Computed values

With DFT-r2SCAN, we obtain for Nb2CN (space group #187) (SL with (m, n) = (2, 2)) a density of 7.859 g/cm^3, a nearest-neighbor distance averaged over all atoms of 2.227 Å, an a-axis length of 3.004 Å, a lattice constant c of 11.45 Å, an average bond length from N to its 6 closest atoms of 2.253 Å and an average bond length from C to its 6 closest atoms of 2.245 Å.
With LDA (VWN), we obtain for NiPtPd2Si4 (space group Pm) (1 + 1 superlattice) a computed band gap Eg of 0.00 eV.